Simulation summary

Crystal  Space group  System  Theory  Remark  Result
hexagonal Sr2Pt3Zn  P63/mmc, #194  -  r2SCAN  -  platinum electric field gradient (Vzz) -29.4 ×10²¹ V/m²; platinum electric field gradient (EFG) asymmetry parameter 0.61
α-V2O5  Pmmn, #59  vanadium interstitial, in the growth that favours it most  r²SCAN+rVV10 with HSE06 band edges  further charges may be stable  E_form (EF at midgap) -0.29 eV
Cd3ZnO4  Pmn21  Mn on Zn's site  r²SCAN with HSE06 band edges  further charges may be stable  (3+/2+) charge transition level above the VBM 0.62 eV; (3+/2+) charge transition level below the CBM 0.68 eV; (2+/+) charge transition level below the CBM 0.23 eV
tetragonal HfRu2IrB  P4/mmm, #123  -  r2SCAN  -  boron electric field gradient (Vzz) -0.12 ×10²¹ V/m²; magnitude of the B quadrupole coupling constant 0.119 MHz; max. NQR freq. (B) 0.060 MHz
CrNi  P4/mmm  -  r²SCAN+SOC  -  magneto-crystalline anisotropy energy density K_MCA 0.23 MJ/m³; E_MCA 0.033 meV per magnetic atom
trigonal YScCo2Ge2  P-3m1, #164  -  r²SCAN+SOC  -  Y orbital moment for magnetization along the c axis -0.007 μ_B; Sc orbital moment for magnetization along the c axis -0.008 μ_B; Co orbital moment for magnetization along the c axis 0.050 μ_B; Y orbital magnetic moment (spin quantization axis along a) -0.016 μ_B; Sc orbital magnetic moment (spin quantization axis along a) -0.006 μ_B
tetragonal Fe3CoPd12  P4/mmm, #123  -  r2SCAN  -  net spin moment 1.03 μ_B/atom
21H-SiC  -  conduction electrons  HSE06+SOC  -  Seebeck coefficient at 600 K and a carrier concentration of 1e+18 cm⁻³ -495 μV/K; Seebeck coefficient at 600 K and a carrier concentration of 1e+19 cm⁻³ -296 μV/K; Seebeck coefficient at 600 K and a carrier concentration of 1e+20 cm⁻³ -106 μV/K
hexagonal Ca3IrN3  P63/m, #176  Mössbauer hyperfine parameters of 193Ir  r2SCAN  -  QS(Ir) -1.18 mm/s; iridium electric field gradient (Vzz) -7.67 ×10²¹ V/m²; iridium electric field gradient (EFG) asymmetry parameter 0.00
IrP2  P21/c  O on P's site, site 4e at 0.34 0.62 0.13  HSE06  further charges may be stable  (+/0) charge transition level above the VBM 0.69 eV; (+/0) charge transition level below the CBM 0.48 eV; (0/−) charge transition level above the VBM 0.95 eV; (0/−) charge transition level below the CBM 0.22 eV
orthorhombic MnPd4Au  Cmmm, #65  -  r²SCAN+SOC  -  Mn orbital magnetic moment (spin quantization axis along a) 0.017 μ_B; μ_orb of Mn (spins ∥ b) 0.012 μ_B
rhombohedral BiInS2  R-3m, #166  -  HSE06+SOC  -  intrinsic Seebeck coefficient at 600 K with DOS scattering 1 μV/K
FeScIrO6  P-31c  193Ir Mössbauer spectrum  r2SCAN  -  QS(Ir) 0.53 mm/s; iridium electric field gradient (Vzz) 3.41 ×10²¹ V/m²; iridium electric field gradient (EFG) asymmetry parameter 0.00
trigonal Rb3Ag2FeF9  P-3m1, #164  -  r2SCAN  -  Curie temperature (Tc) 172 K; magnetic ordering temperature in the mean-field approximation 190 K; θCW 190 K; magnon bandwidth 29 meV
tetragonal Sc2VO4(AsO4)  I-4m2, #119  -  r2SCAN  -  root-mean-square displacement of oxygen along the c axis at 298 K 0.083 Å; O RMS displacement ⊥ c at 298 K 0.093 Å
Bi2O2Se(101) [I4/mmm] covered by CuTe(001) [Pmmn]  -  -  r²SCAN+rVV10 with HSE06 band edges  this method failed a lab check: a barrier's change between two metals on one substrate  n-type Schottky barrier 0.55 eV
orthorhombic Ni2PdPt  Cmmm, #65  -  r²SCAN+SOC  -  magneto-crystalline anisotropy energy density K_MCA 0.26 MJ/m³; E_MCA 0.043 meV per magnetic atom
LaScPt  P4/nmm  -  r2SCAN  -  platinum electric field gradient (Vzz) 20.2 ×10²¹ V/m²; platinum electric field gradient (EFG) asymmetry parameter 0.00
tetragonal Mg2IrPt  P4/mmm, #123  -  r2SCAN  -  iridium electric field gradient (Vzz) 4.99 ×10²¹ V/m²; iridium electric field gradient (EFG) asymmetry parameter 0.00
a-Si0.88C0.12 (density 2.257 g/cm³)  -  -  r2SCAN  a learned potential made the glass  static dielectric constant ε0 17.655
hexagonal Rb6ReP4  P63mc, #186  -  r²SCAN+rVV10  -  unscreened plasma frequency 0.35 eV; root-mean-square Fermi velocity 1.21 ×10⁵ m/s; product of electrical resistivity ρ and carrier mean free path λ 523 ×10⁻¹⁶ Ω m²; lowest Drude plasma frequency 0.34 eV; maximum plasma frequency 0.35 eV; ρ × λ (best axis) 487 ×10⁻¹⁶ Ω m²
tetragonal Sc2AuAlC  P4/mmm, #123  -  r2SCAN  -  gold electric field gradient (Vzz) 9.36 ×10²¹ V/m²; gold electric field gradient (EFG) asymmetry parameter 0.00
Pnma LaScO3(001) on Ia-3d Y3Al5O12(110)  -  -  r²SCAN+rVV10  -  work of separation W_sep 2.14 J m-2; interfacial dipole energy -0.60 eV
orthorhombic CeClF2  Cmcm, #63  -  HSE06  -  maximum absolute local magnetic moment on Ce (atomic-sphere integration) 0.95 μ_B
benitoite-type BaSi4O9  -  neutral silicon vacancy, site 6k at 0.45 0.03 0.25, Si-rich  r2SCAN  -  defect formation energy without geometry optimisation 15.72 eV; variation of the total magnetic moment 2 μ_B
olivine-type Mg2SiS4  -  conduction electrons  HSE06+SOC  -  maximum PF/τ at 300 K 6.0 ×10¹⁰ W/(m K² s)
rhombohedral HgRhF6  R-3, #148  -  r2SCAN  -  mercury electric field gradient (Vzz) -1.68 ×10²¹ V/m²; mercury electric field gradient (EFG) asymmetry parameter 0.02; magnitude of the Hg quadrupole coupling constant 15.7 MHz; max. NQR freq. (Hg) 7.85 MHz
monoclinic CuGaTe4Cl4  P21/c, #14  -  r²SCAN+rVV10 shifted to the HSE06 gap  -  direct absorption coefficient at 589 nm 9.7 per μm
rhombohedral LaIrSi2  R-3m, #166  -  r2SCAN  -  iridium electric field gradient (Vzz) 21.5 ×10²¹ V/m²; iridium electric field gradient (EFG) asymmetry parameter 0.00
α-quartz SiO2  P3221, #154  nitrogen dopant on an oxygen site complexed with the oxygen vacancy  HSE06  N_O–v_O(+2) is lower with its parts further apart; a lower state of N_O–v_O(+2) may be missing; N_O–v_O(+2) may not be converged  E_bind (p-type limit, EF = Ev, energy cost of separating the pair) -1.06 eV
Zn2NiV3O8  C2  -  r²SCAN+U  -  √⟨u²⟩ per Cartesian component for Zn at 298 K 0.074 Å; √⟨u²⟩ per Cartesian component for Ni at 298 K 0.067 Å; √⟨u²⟩ per Cartesian component for V at 298 K 0.066 Å; √⟨u²⟩ per Cartesian component for O at 298 K 0.072 Å
orthorhombic FeCoNiPt  Pmmm, #47  -  r2SCAN  -  nickel electric field gradient (Vzz) -0.19 ×10²¹ V/m²; nickel electric field gradient (EFG) asymmetry parameter 0.11; magnitude of the Ni quadrupole coupling constant 0.743 MHz; platinum electric field gradient (Vzz) 1.38 ×10²¹ V/m²; platinum electric field gradient (EFG) asymmetry parameter 0.33